Calculations on B₄P₃As (P3m1) with GFN1-xTB (tight binding) yield a softest optical mode frequency at q = 0 (negative if unstable) of 124.1 cm-1.
With SevenNet-l3i5 (machine-learned potential), we obtain for the aluminum titanium oxide Al₂Ti₂O₇ (C2/m) a softest optical mode frequency at q = 0 (negative if unstable) of -195.5 cm-1.
With DFT-PBEsol, we obtain for Ta₅Mn₄Ir intermetallic (P4/mmm) a softest optical mode frequency at q = 0 (negative if unstable) of 40.49 cm-1.
With hybrid DFT (HSE06), we obtain for the zirconium copper arsenide Zr₂CuAs₂ (P6₃/mmc) a softest optical mode frequency at q = 0 (negative if unstable) of 72.95 cm-1.
With hybrid DFT (HSE06), we obtain for HfTi₂Ga₄ intermetallic (Immm) a softest optical mode frequency at q = 0 (negative if unstable) of 67.12 cm-1.
Calculations on the strontium lead tin oxide SrPbSnO₄ (Cmcm) with MACE-MPA-0 (machine-learned potential) yield a softest optical mode frequency at q = 0 (negative if unstable) of -119.0 cm-1.
Calculations on IrPb₂ intermetallic (Fm-3m) with PET-MAD-S 1.6 (machine-learned potential) yield a softest optical mode frequency at q = 0 (negative if unstable) of 103.6 cm-1.
With DFT (r2SCAN), we obtain for IrBO₃ (R-3c) a softest optical mode frequency at q = 0 (negative if unstable) of 217.8 cm-1.
With MACE-MPA-0 (machine-learned potential), we obtain for the silver copper selenide AgCu₃Se₂ (C2/m) a softest optical mode frequency at q = 0 (negative if unstable) of 33.98 cm-1.
With SevenNet-0 (machine-learned potential), we obtain for ordered K₁.₅Na₀.₅AuSb (Pm) a softest optical mode frequency at q = 0 (negative if unstable) of 29.54 cm-1.
With rVV10, we obtain for C5H5NO3 (Pnma) (at 2 GPa) a softest optical mode frequency at q = 0 (negative if unstable) of -39.07 cm-1.
Calculations on AuCu₄Ni₂ intermetallic (P-1) with hybrid DFT (HSE06) yield a softest optical mode frequency at q = 0 (negative if unstable) of 110.3 cm-1.
With hybrid DFT (HSE06), we obtain for Nb₂VMo intermetallic (P4/mmm) a softest optical mode frequency at q = 0 (negative if unstable) of 96.55 cm-1.
With PET-MAD-S 1.6 (machine-learned potential), we obtain for MgPb₃S₃Se (R3m) a softest optical mode frequency at q = 0 (negative if unstable) of 37.45 cm-1.
Calculations on CrFe₂Pd intermetallic (Fm-3m) with PET-OMat-S (machine-learned potential) (remark: not the ground state) yield a softest optical mode frequency at q = 0 (negative if unstable) of 117.9 cm-1.
With DFT-PBEsol, we obtain for cubic double perovskite Ba₂YNbO₆ a softest optical mode frequency at q = 0 (negative if unstable) of -103.2 cm-1.
With DFT-PBEsol, we obtain for MgNbCu₂ intermetallic (Fm-3m) a softest optical mode frequency at q = 0 (negative if unstable) of 134.1 cm-1.
With MACE-MPA-0 (machine-learned potential), we obtain for HfCu₂Zn intermetallic (P4/mmm) (at the lattice parameters of TiCu₂Zn) (remark: doubtful: it relaxed to a cell whose proportions differ from the given one's by over 8%) a softest optical mode frequency at q = 0 (negative if unstable) of 100.7 cm-1.
Calculations on Mg₄IrPtIn₂ intermetallic (P-6m2) with hybrid DFT (HSE06) yield a softest optical mode frequency at q = 0 (negative if unstable) of 54.58 cm-1.
With SevenNet-0 (machine-learned potential), we obtain for Sc₄RuCo intermetallic (P4/mmm) a softest optical mode frequency at q = 0 (negative if unstable) of 34.60 cm-1.
Calculations on NpP (P-6m2) with SevenNet-0 (machine-learned potential) yield a softest optical mode frequency at q = 0 (negative if unstable) of 202.3 cm-1.
Calculations on Xe (P6₃/mmc) with r2SCAN+D3(BJ) yield a softest optical mode frequency at q = 0 (negative if unstable) of 19.67 cm-1.
Calculations on the rubidium nitride RbN₃ (R-3m) with MACE-MPA-0 (machine-learned potential) yield a softest optical mode frequency at q = 0 (negative if unstable) of 123.3 cm-1.
With PET-MAD-S 1.6 (machine-learned potential), we obtain for CaCu4Sb2 (P42/mnm) a softest optical mode frequency at q = 0 (negative if unstable) of 36.20 cm-1.